Computed values

Cs6OTe2 (space group P-3m1, no. 164), at a pressure of 0.5 GPa; DFT (PBEsol); threshold energy for strong absorption (10 per micrometer): 2.489 eV; reflectance at 589 nm: 20.99 %; RI at 589 nm: 2.690; extinction coefficient k at 589 nm: 0.058; RI at 193 nm: 1.490; extinction coefficient k at 193 nm: 1.043
ZrAgSi (space group I4/mmm, no. 139); WC; theoretical band gap E_g: 0.00 eV
Pb3HfMn2O9 (space group P-3m1, no. 164); DFT (r2SCAN); ΔH_f: -2.08 eV per atom
IrPdGe2Si2 (space group R-3m, no. 166); DFT-LDA (remark: doubtful: it includes the strain energy of another functional's geometry); ΔH_f: -0.30 eV per atom
SrLa2TaO6 (space group R-3, no. 148); LAK; theoretical band gap E_g: 0.00 eV
Rb4NaLiB2P4 (space group Cm); DFT (PBEsol); electron effective mass: 0.62 m_e
LaZrAgN (space group Cmcm), +2% biaxial strain in the (100) plane, other dimensions held; r²SCAN-L; average DOS within approximately ±0.2 eV of the Fermi level: 0.586 states/eV per atom
CaWO4 (space group I41/a), -1.5% uniaxial strain along [001]; GW (G₀W₀@PBE); theoretical band gap E_g: 6.04 eV
Nb5Si3 (space group I4/mcm, no. 140), at a pressure of 4 GPa; DFT (PBEsol); average DOS within approximately ±0.4 eV of the Fermi level: 0.421 states/eV per atom
MgCd2ZnTe4 (space group R3m, no. 160), R3m-ordered, unlike-pair fraction 30%; hybrid DFT (HSE06); E − E(R3m order, 40% unlike pairs): 0.728 meV per atom
BeHg3S2Te2 (space group R3m, no. 160); DFT (PBEsol); arithmetic mean of the Voigt and Reuss shear moduli: 16.12 GPa; Young's modulus (Voigt–Reuss–Hill average): 43.87 GPa; elastic stiffness coefficient c11: 74.86 GPa; elastic stiffness coefficient c12: 37.37 GPa; elastic stiffness coefficient c13: 37.85 GPa; elastic stiffness coefficient c33: 101.9 GPa
HfMnCoPt (space group Pmmm, no. 47), (001)-plane biaxial strain: +0.5%; PBEsol+DMFT; highest long-lived on-site d-electron moment in the paramagnetic (PM) phase: 3.179 Bohr magnetons; largest equal-time local magnetic moment of any d shell: 3.409 Bohr magnetons
InVO4-III, (001)-plane biaxial strain: +2%; DD-r²SCANH; theoretical band gap E_g: 5.96 eV
Mg2HgZnS4 (space group P3m1); hybrid DFT (HSE06); ΔH_f: -1.05 eV per atom
Ba2CaTcO6 (space group I4/m, no. 87); hybrid DFT (HSE06); theoretical band gap E_g: 0.00 eV
BaLaFeBiO6 (space group Cm, no. 8); hybrid DFT (HSE06); maximum atom-resolved spin moment: 4.079 Bohr magnetons
Ca4MgTe5 (space group R-3m, no. 166); PET-OMat-S+D3(BJ) (machine-learned potential) (remark: without LO-TO splitting); highest phonon wavenumber at q = 0 (without LO–TO splitting): 248 cm-1
Ba3Mn2O5 (space group Immm), on the lattice of Ba3Cu2O5; DFT (r2SCAN); average nearest-neighbor distance ⟨d_NN⟩: 2.183 Å; average Mn-site bond length (4 nearest neighbors): 1.990 Å
Sr4ZnCdSn4O2S12 (space group P-4, no. 81); MACE-MPA-0 (machine-learned potential); arithmetic mean of the Voigt and Reuss shear moduli: 19.37 GPa; Young's modulus (Voigt–Reuss–Hill average): 49.46 GPa; elastic stiffness coefficient c11: 64.74 GPa; elastic stiffness coefficient c12: 25.39 GPa; elastic stiffness coefficient c13: 19.83 GPa; elastic stiffness coefficient c33: 73.20 GPa
KYHfTiO6 (space group F-43m, no. 216), at a pressure of 4 GPa; PBE0; theoretical band gap E_g: 4.57 eV
C28H14Cl2N4 (space group P-1, no. 2), (001)-plane biaxial strain: +0.75%; CAM-B3LYP (remark: doubtful: the k-mesh, or the interpolation on it, may be too coarse); theoretical band gap E_g: 1.70 eV
MgY2Ni4Si3 (space group P-4m2, no. 115), (110)-plane biaxial strain: +1.5%; HSE12; average DOS within approximately ±0.2 eV of the Fermi level: 0.335 states/eV per atom
La2V2C3 (space group C2/m, no. 12); WC; volume: 15.7 Å3/atom
tetragonal BiOBr, (001) in-plane biaxial strain of -4.5%, no out-of-plane cell relaxation; r²SCAN+D3(BJ); theoretical band gap E_g: 2.84 eV; vs observed: unstrained BiOBr (matlockite, P4/nmm): band gap 2.64 eV (indirect)
AgPd2Sn4 (space group R-3m); DFT-LDA (remark: doubtful); average DOS within approximately ±0.2 eV of the Fermi level: 0.342 states/eV per atom
Al4ZrGeS10 (space group Amm2, no. 38); DFT-LDA; m_h* (harmonic average over directions): 0.559 m_e
AgCu2Al (space group Pm); EAM (force field) (remark: without LO-TO splitting); highest phonon wavenumber at q = 0 (without LO–TO splitting): 305 cm-1
Hf2GaC (space group R3m, no. 160); DFT (PBEsol); average DOS within approximately ±0.2 eV of the Fermi level: 0.273 states/eV per atom; average v_F: 5.868 10⁵ m/s; arithmetic mean of the Voigt and Reuss shear moduli: 103.0 GPa; Young's modulus (Voigt–Reuss–Hill average): 250.3 GPa; elastic stiffness coefficient c11: 306.7 GPa; elastic stiffness coefficient c12: 77.02 GPa
NaLaTi2O6 (space group P4/mmm, no. 123); DFT (PBEsol); volume: 11.6 Å3/atom
CsCrSO6 (space group P312), spins parallel; hybrid DFT (HSE06); theoretical band gap E_g: 2.02 eV
InSb (space group Pmna, no. 53); N12; average DOS within approximately ±0.4 eV of the Fermi level: 0.501 states/eV per atom
Rh2Cu7 (space group P-31m, no. 162); hybrid DFT (HSE06); theoretical band gap E_g: 0.00 eV